{"compound": "YHfCu₂Ga₂", "space_group": "P-6m2", "method": "r2SCAN meta-GGA", "ρλ product along the least favorable axis [×10⁻¹⁶ Ω m²]": 23.8, "degree of transport spin polarisation [%]": -3}
{"compound": "LiBa3PtO6", "space_group": "R-3c", "method": "r2SCAN meta-GGA", "ρλ product along the least favorable axis [×10⁻¹⁶ Ω m²]": 96.0, "degree of transport spin polarisation [%]": -100}
{"compound": "YPd3Ga4", "space_group": "P4/mmm", "method": "r2SCAN meta-GGA", "ρλ product along the least favorable axis [×10⁻¹⁶ Ω m²]": 15.4}
{"compound": "Ca₂Zn₁₅In₂", "space_group": "R-3m", "method": "r2SCAN meta-GGA", "ρλ product along the least favorable axis [×10⁻¹⁶ Ω m²]": 21.1}
{"compound": "Sr₃MgSn₃", "space_group": "C2/m", "method": "r2SCAN meta-GGA", "ρλ product along the least favorable axis [×10⁻¹⁶ Ω m²]": 310}
{"compound": "Ba₂Ga₅Ge₃", "space_group": "Ibam", "method": "r2SCAN meta-GGA", "ρλ product along the least favorable axis [×10⁻¹⁶ Ω m²]": 92.7}
{"compound": "Cu₁₅AuAl₄", "space_group": "P4/mmm", "method": "r2SCAN meta-GGA", "ρλ product along the least favorable axis [×10⁻¹⁶ Ω m²]": 9.46}
{"compound": "Sr3CaSi8", "space_group": "R32", "method": "r2SCAN meta-GGA", "ρλ product along the least favorable axis [×10⁻¹⁶ Ω m²]": 179}
{"compound": "MoPd4Pt4", "space_group": "I4/mmm", "method": "r2SCAN meta-GGA", "ρλ product along the least favorable axis [×10⁻¹⁶ Ω m²]": 11.3}
{"compound": "zirconium diarsenide", "space_group": "P4/nmm", "method": "r2SCAN meta-GGA", "ρλ product along the least favorable axis [×10⁻¹⁶ Ω m²]": 47.1}
{"compound": "Ta₂Se₂S", "space_group": "P2₁/m", "method": "r2SCAN meta-GGA", "ρλ product along the least favorable axis [×10⁻¹⁶ Ω m²]": 93.0}
{"compound": "YGe2", "space_group": "Cmmm", "method": "r2SCAN meta-GGA", "ρλ product along the least favorable axis [×10⁻¹⁶ Ω m²]": 37.3}
{"compound": "Ca₂Zn₄Ga₃Ge", "space_group": "P-4m2", "method": "r2SCAN meta-GGA", "ρλ product along the least favorable axis [×10⁻¹⁶ Ω m²]": 21.1}
{"compound": "Gd₃Co₁₁B₄", "space_group": "P6/mmm", "method": "r2SCAN meta-GGA", "ρλ product along the least favorable axis [×10⁻¹⁶ Ω m²]": 23.8, "degree of transport spin polarisation [%]": -50}
{"compound": "Sc₄TiAs₅", "space_group": "I4/m", "method": "r2SCAN meta-GGA", "ρλ product along the least favorable axis [×10⁻¹⁶ Ω m²]": 27.5}
{"compound": "Pd₅Ag₂Sb", "space_group": "I4/mmm", "method": "r2SCAN meta-GGA", "ρλ product along the least favorable axis [×10⁻¹⁶ Ω m²]": 15.5}